Crystal & Symmetry & Functional & Result \\
\hline
wurtz-stannite Li$_2$CdGeO$_4$ & - & r2SCAN shifted to the HSE06 gap & direct absorption edge (α = 1 μm⁻¹) 4.35 eV; calculated energy difference ΔE (absorption onset minus band gap) 0.17 eV; direct absorption edge (α = 10 μm⁻¹) 4.87 eV; direct absorption coefficient at 589 nm 0.00 per μm; limiting efficiency of a 0.5-micrometre-thick solar cell based on the direct absorption spectrum 0.0 % \\
Mo1 O6 Sn2 & P321, #150 & r2SCAN+U & minimum molybdenum–oxygen bond distance d$_{min}$ 2.02 Å; minimum tin–oxygen bond distance d$_{min}$ 2.04 Å \\
formic acid (CH$_2$O$_2$) & Pna2$_1$, #33 & r2SCAN+rVV10 & elastic constant C$_{11}$ 30.3 GPa; elastic constant C$_{12}$ 3.2 GPa; elastic constant C$_{13}$ 6.0 GPa; elastic constant C$_{22}$ 20.8 GPa; elastic constant C$_{23}$ 12.5 GPa; elastic constant C$_{33}$ 31.3 GPa \\
Lu5Rh3 & P63/mcm & r2SCAN & maximum ρλ over the transport axes 29.0 ×10⁻¹⁶ Ω m²; transport spin polarization -16 % \\